Lead at the ruthenium position (PbRu) in CsCl-type TiRu (doped with 25% lead) was studied in r²SCAN, where its lattice constant a equals 3.161 Å, its mean distance from the doped site to its 8 nearest neighbours equals 2.738 Å and its change in volume per atom equals 9.602 %.
Indium at the tin position (InSn) (4-fold site) in Sr2Ag4GaSn3 [C222] (1/9 substitution) was studied in GGA-PBEsol, where its lattice constant a equals 6.428 Å, its lattice constant b equals 6.464 Å, its lattice constant c equals 11.45 Å, its mean distance from the doped site to its 4 nearest neighbours equals 2.728 Å and its change in volume per atom equals 0.021 %.
Within r²SCAN, phosphorus at the tellurium position (PTe) (site 1 of 2) in Pd13Te3 [Fd-3m] (1/6 substitution) is found to have a lattice constant a of 12.73 Å, a mean distance from the doped site to its 8 nearest neighbours of 2.500 Å and a change in volume per atom of -1.387 %.
Within r²SCAN, Ga4P2AsSb [Pm] is found to have a lattice constant a of 6.953 Å, a lattice constant b of 4.016 Å and a lattice constant c of 6.963 Å.